{"compound": "monoclinic AuAgBaSiSe4", "space_group": "#5", "method": "SCAN", "remark": "doubtful: it includes the strain energy of another functional's geometry", "mixing energy relative to BaAu2SiSe4 and BaAg2SiSe4 in the I222 structure [meV/atom]": 1.413}